- CuCl adsorbed on Al-terminated θ-CuAl2(001) precovered with 15.7 Al per nm², cell cross-section 1.46 nm^2: rev-vdW-DF2 (remark: the surface itself rearranges; an adsorbed state may be short-lived; it may split as it lands) shortest Cu-Al distance (adsorbate Cu, surface Al) 2.43 angstrom, shortest Cl-Al distance (adsorbate Cl, surface Al) 2.27 angstrom, d_Cu–Cl of the adsorbed species 2.47 angstrom